DFT results

zinc-blende GaN (F-43m), (110) surface, 4.8 Å film | DFT (PBEsol) | specific surface energy 2.0 J/m²
orthorhombic molybdenum chromium silicide MoCr2Si6(001) surface (C222, orthorhombic), slab thickness = 19.3 Å | PET-OMAD-S (machine-learned potential) | specific surface energy 1.9 J/m²
hexagonal Na3Sb(0001) surface (P6_3/mmc, hexagonal), slab thickness = 4.8 Å | SCAN (remark: doubtful: it includes the strain energy of another functional's geometry) | specific surface energy 0.3 J/m²
CuPt-ordered InAlP2 (R3m), (11-20) surface, 16.2 Å film | rVV10 (remark: doubtful: it includes the strain energy of another functional's geometry) | specific surface energy 0.9 J/m²
C54 TiSi2(001) surface (Fddd, orthorhombic), slab thickness = 10.6 Å | DFT (PBEsol) | specific surface energy 2.1 J/m²
monoclinic cobalt nickel silicide CoNiSi2(001) surface (P2_1, monoclinic), slab thickness = 8.8 Å | PET-OMat-S (machine-learned potential) | specific surface energy 1.2 J/m²
CuCrS2 (R3m), (11-20) surface, 3.5 Å film | DFT (PBEsol) | specific surface energy 0.6 J/m²
Nb4C3 (R3m), (11-20) surface, 7.8 Å film | MACE-MPA-0 (machine-learned potential) | specific surface energy 2.6 J/m²